Calculated properties

According to r2SCAN, the (010) KPO₃NH₃ surface (P2₁/c, No. 14) (terminated by 3 O over PH₃) has an offset of occupied surface levels above the VB edge of 0.77 eV, a depth of empty surface states below the conduction band minimum of 0.18 eV and a directionally averaged tensile surface stress of -0.2 N/m. At the r2SCAN level, the (001) surface of K4P2S6·4H2O (P21/c) (ending in 2 H over SO and S) shows an offset of occupied surface levels above the VB edge of 0.11 eV and a directionally averaged tensile surface stress of 0.2 N/m. According to r2SCAN, the (01-12) 3R-CuAlO₂ surface (terminated by O over CuAl) has an offset of occupied surface levels above the VB edge of 0.26 eV and a directionally averaged tensile surface stress of 1.5 N/m. According to r2SCAN, the (112) face of CaPdF₄ (calcium palladium fluoride) (I4/mcm, No. 140) (terminated by F over 2 F) has an offset of occupied surface levels above the VB edge of 0.64 eV and a directionally averaged tensile surface stress of -0.1 N/m.